First-principles data

Formula & Case & Theory & Remark & Result \\
\hline
4H-SiC & Mg-O pair (Mg_{Si}–O_{C}), 4H polytype, charge -1, spin 1/2, on the hexagonal site of C and the quasi-cubic site of Si, about Cs symmetry, nucleus: O with 2 Si at 1.75 Å and 1 Mg at 2.05 Å, part of the defect, 2.59 Å from the atom with the most spin & HSE06 & - & principal component of A(¹⁷O) with the smallest absolute value -49.7 MHz; ¹⁷O principal hyperfine coupling constant (middle by magnitude) -49.8 MHz; principal component of A(¹⁷O) with the largest absolute value -58.8 MHz; core contribution to the ¹⁷O Fermi contact term 1.46 MHz \\
clean TiN(100) & C atom (in C4H10AlO; bonded to H, O and 2 C) of the adsorbed product of the step AlMe2(OiPr) → AlMe(OiPr)* + Me*, coverage 0.86 per nm² & RPBE ΔSCF on r²SCAN+rVV10 geometries & not checked against measurements; the program warned about the relaxation's electronic state; the product may have lower forms; the hole is probably overscreened in this small cell & core-level C 1s binding-energy shift (relative to C bonded to H, O and 2 C in gaseous AlMe2(OiPr), after adding the adsorbate-free surface's work function) -1.70 eV \\